DFT results

crystal; symmetry; case; functional; volume per atom [Å3/atom]
intermetallic W7Mo; P-4m2, No. 115; -; DFT (PBE); 16.3
PtPd5Ge2Si; Pm; -1% uniaxial strain along [100]; PET-OMat-S (machine-learned potential); 15.2
GeScInTe4; R3m, No. 160; -; DFT-LDA; 28.2
rock-salt SnP; -; -; DFT (PBEsol); 21.0